Calculated properties

According to DFT (r2SCAN), a sheet of BSb (+2.4% biaxial strain in its plane) has a computed energy band gap of 0.5 eV.
In experiments on Co (Fm-3m), the bulk modulus is 187 GPa (fcc). According to DFT-PBEsol, Co [Fm-3m] has a B_0 of 241 GPa.
According to hybrid DFT (HSE06), a 2D sheet of GeSb₂Te₄ has a computed minimum direct band gap of 0.733 eV.
According to PBEsol+D3(BJ), CdZnSe2 [R-3m] has an avg. Fermi velocity v_F of 4.135 10⁵ m/s.
At the DFT-PBEsol level, ScMgS₂I [I4̄m2, no. 119] (using the MgScSe₂I cell parameters) shows a lowest q = 0 optical phonon frequency ν_opt (minus sign if imaginary) of 39.77 cm^-1.
According to DFT (r2SCAN), FeMo₂ [Fmmm, no. 69] has a DOS near E_F (about ±0.2 eV) of 0.625 states/eV per atom, an avg. Fermi velocity v_F of 5.711 10⁵ m/s, a degree of spin polarisation around E_F of 19.15 % and a highest spin magnetic moment among all atomic sites of 2.621 μB.
At the DFT (LDA) level, PtIrTi₂Si₄ [Pm, no. 6] (under biaxial strain of -1.5% in the (100) plane) shows a cell parameter a of 5.120 Å, a length of lattice vector b of 3.870 Å, a unit-cell parameter c of 5.496 Å, a density of 9.080 g cm⁻³, a mean NN distance of 2.472 Å and a shortest Ti nearest-neighbour distance of 2.558 Å.
According to DFT-PBEsol, a 2D sheet of SnPbO₂ (uniaxial strain of +1.5% parallel to the shortest primitive vector, no Poisson relaxation) (remark: doubtful) has an electron affinity (EA) of 3.2 eV.
At the PET-OMat-S (machine-learned potential) level, NbV₂RuO₈ [Cm, no. 8] shows a volume per atom of 13 Å³/atom.
At the vdW-DF-C09 level, HgCs₂Se [Fm3̄m, no. 225] (using the Cs₂HgTe cell parameters) shows a computed minimum direct band gap of 2.045 eV.
According to DFT (r2SCAN), PdTaGe [P4/nmm, no. 129] has an E_form of -0.2 eV per atom.
As measured, FeAs (phase not stated) has a density of 7.85 g/cm³ (298 K, orthorhombic crystals). According to DFT-PBEsol, FeAs [P6₃/mmc, no. 194] (input structure in space group P63/mmc) has a cell parameter a of 3.588 Å, a unit-cell parameter c of 4.844 Å, a density of 8.041 g cm⁻³, a mean NN distance of 2.400 Å and a minimum Fe–neighbor distance d_min of 2.400 Å.
At the DFT-PBEsol level, Al₂Ga₂N₃As [Pm, no. 6] shows a DOS near E_F (about ±0.2 eV) of 0.055 states/eV per atom.
Experiment gives Fe3C (Pnma) a formation enthalpy of 25.1 kJ/mol (α-cementite). At the DFT (r2SCAN) level, cementite (Fe3C) [Pnma] shows an E_form of 0.1 eV per atom.
At the SCAN level, ZrTi4N5 [Immm] (remark: doubtful: it includes the strain energy of another functional's geometry) shows an E_form of -1.9 eV per atom.
According to DFT-PBEsol, AlInAsP [Pmm2, no. 25] (+2% [100] uniaxial strain, lateral dimensions fixed) has a strain energy E_s of 3.684 meV atom⁻¹ and a uniaxial stress σ (positive in tension) of 2.371 GPa.
At the PET-MAD-S 1.6 (machine-learned potential) level, HfMgSi₂O₇ [C2, no. 5] (under biaxial strain of +1.2% in the (010) plane) shows a volume per atom of 12 Å³/atom.
At the DFT-PBE level, Hf9Mo4Ni [P63/mmc] shows a cell parameter a of 8.677 Å and a unit-cell parameter c of 8.439 Å.
According to DFT (r2SCAN), GaIn₆P₅As₂ [I4mm, no. 107] (under biaxial strain of +1.6% in the (001) plane) has a volume per atom of 21 Å³/atom.
According to DFT-PBE, MoTi₄N₅ [R3̄m, no. 166] has a DOS near E_F (about ±0.2 eV) of 0.422 states/eV per atom.
At the DFT-PBE level, AgLaO₃ [Pm3̄m, no. 221] (remark: doubtful: it includes the strain energy of another functional's geometry) shows a relative energy vs. the R3̄c polymorph of 186.0 meV atom⁻¹.
According to optB88-vdW, Cu₃Pt₂ [R3̄m, no. 166] (under biaxial strain of +2% in the (112̄0) plane) has a DOS near E_F (about ±0.2 eV) of 0.492 states/eV per atom.
At the SevenNet-l3i5 (machine-learned potential) level, Ti₃HfN₄ [Pm3̄m, no. 221] shows a volume per atom of 10 Å³/atom.
At the DFT-PBEsol level, GaAuSeTe [R3m, no. 160] (under biaxial strain of -0.5% in the (0001) plane) shows a volume per atom of 27 Å³/atom.
At the PET-OMAD-S (machine-learned potential) level, wurtzite ZnS (+2.4% [112̄0] uniaxial strain, lateral dimensions fixed) shows a lowest q = 0 optical phonon frequency ν_opt (minus sign if imaginary) of 71.99 cm^-1.
Experimentally, unstrained GaP (phase not stated) has a hole mass of 0.6 m_e (4 K). At the DFT (LDA) level, hexagonal GaP (+1.6% [112̄0] uniaxial strain) shows a harmonic mean of the directional hole effective masses of 0.242 m_0, a strain energy E_s of 2.285 meV atom⁻¹ and a uniaxial stress σ (positive in tension) of 2.303 GPa.
At the LAK level, AlGaIn₂O₆ [Cm, no. 8] (+2% biaxial (001) strain at constant perpendicular cell length) shows a harmonic mean of the directional hole effective masses of 2.879 m_0.
According to MACE-MPA-0 (machine-learned potential), beta-SrCN₂ [R3̄m, no. 166] (remark: without LO-TO splitting) has a maximum zone-center phonon frequency (no LO-TO splitting) of 1985 cm^-1.
According to Tersoff (force field), orthorhombic tridymite (SiO₂) [C222₁, no. 20] (+1% [001] uniaxial strain) has a strain energy E_s of 0.226 meV atom⁻¹ and a uniaxial stress σ (positive in tension) of 0.439 GPa.
At the MACE-MPA-0 (machine-learned potential) level, NbW₂GeSi₅ [Cm, no. 8] (remark: without LO-TO splitting) shows a maximum zone-center phonon frequency (no LO-TO splitting) of 376 cm^-1.
According to PW91, Ti₂GeSi₃ [Amm2, no. 38] has a DOS near E_F (about ±0.2 eV) of 0.822 states/eV per atom.
According to DFT-PBEsol, SiC [P3m1, no. 156] (+3.38% [0001]/[11̄00] shear strain) has a mean NN distance of 1.877 Å, a shortest Si nearest-neighbour distance of 1.875 Å and a longest Si bond length in the first coordination shell of 1.899 Å.